Computed values

the gas-phase protolysis Ga(CH3)3 + HBr → Ga(CH3)2Br + CH4 | ωB97X-D3(BJ) | activation entropy at 298 K and 1 bar (from separated reactants, singlet path): -141.8 J/(mol K) | zero-point contribution to the activation enthalpy (from separated reactants, singlet path): 2.6 kJ/mol
gas-phase conversion of TaF5 to Ta(PH2)F4 via protonolysis by PH3 with release of HF | ωB97X-D3(BJ) | activation entropy at 298 K and 1 bar (from separated reactants, singlet path): -148.4 J/(mol K) | zero-point contribution to the activation enthalpy (from separated reactants, singlet path): 0.8 kJ/mol
gas-phase oxygen transfer Pt(acac)2 + N2O → PtO(acac)2 + N2, acac: acetylacetonate | ωB97X-D3(BJ) | activation entropy at 298 K and 1 bar (from separated reactants, singlet path): -114.6 J/(mol K) | zero-point contribution to the activation enthalpy (from separated reactants, singlet path): -8.8 kJ/mol
gas-phase conversion of WBr3F2 to WBr2F3 via protonolysis by HF with release of HBr | ωB97X-D3(BJ) | activation entropy at 298 K and 1 bar (from separated reactants, doublet path): -147.6 J/(mol K) | zero-point contribution to the activation enthalpy (from separated reactants, doublet path): -4.4 kJ/mol
ligand-exchange pathway from Al(CH3)2Cl + SiF4 to Al(CH3)ClF + SiF3CH3 in the gas phase | ωB97X-D3(BJ) | activation entropy at 298 K and 1 bar (from separated reactants, singlet path): -179.0 J/(mol K) | zero-point contribution to the activation enthalpy (from separated reactants, singlet path): 6.5 kJ/mol
gas-phase conversion of Mo(CH3O)Cl3 to Mo(CH3O)2Cl2 via protonolysis by CH3OH with release of HCl | ωB97X-D3(BJ) | activation entropy at 298 K and 1 bar (from separated reactants, triplet path): -177.7 J/(mol K) | zero-point contribution to the activation enthalpy (from separated reactants, triplet path): -8.0 kJ/mol
gas-phase abstraction Rh(EtCp)(chd) + Br → Rh(cyclo[CH2CHCHCHCHCH])(EtCp) + HBr, chd: 1,3-cyclohexadiene | ωB97X-D3(BJ) | activation entropy at 298 K and 1 bar (from separated reactants, doublet path): -123.2 J/(mol K) | zero-point contribution to the activation enthalpy (from separated reactants, doublet path): -19.6 kJ/mol
gas-phase oxidative addition of HI to Pt(CH3)2(CO)2 to form PtH(CH3)2I(CO)2 | ωB97X-D3(BJ) | activation entropy at 298 K and 1 bar (from separated reactants, singlet path): -147.2 J/(mol K) | zero-point contribution to the activation enthalpy (from separated reactants, singlet path): 3.1 kJ/mol
the gas-phase protolysis Nb((CH3)3CN)(N(CH3)2)3 + H2O2 → Nb((CH3)3CN)(N(CH3)2)2(OOH) + HN(CH3)2 | ωB97X-D3(BJ) | activation entropy at 298 K and 1 bar (from separated reactants, singlet path): -183.2 J/(mol K) | zero-point contribution to the activation enthalpy (from separated reactants, singlet path): 1.3 kJ/mol
V(N(CH3)2)4 + H → V(CH3NCH2)(N(CH3)2)3 + H2 in the gas phase | ωB97X-D3(BJ) | activation entropy at 298 K and 1 bar (from separated reactants, triplet path): -83.1 J/(mol K) | zero-point contribution to the activation enthalpy (from separated reactants, triplet path): -5.3 kJ/mol
ligand-exchange pathway from Mo(CH2CHCH2)4 + Al(CH3)3 to Mo(CH2CHCH2)3(CH3) + Al(CH2CHCH2)(CH3)2 in the gas phase | ωB97X-D3(BJ) | activation entropy at 298 K and 1 bar (from separated reactants, singlet path): -171.9 J/(mol K) | zero-point contribution to the activation enthalpy (from separated reactants, singlet path): 0.6 kJ/mol
the gas-phase protolysis Zn(C2H5)(NH2) + NH3 → Zn(NH2)2 + C2H6 | ωB97X-D3(BJ) | activation entropy at 298 K and 1 bar (from separated reactants, singlet path): -148.3 J/(mol K) | zero-point contribution to the activation enthalpy (from separated reactants, singlet path): -5.7 kJ/mol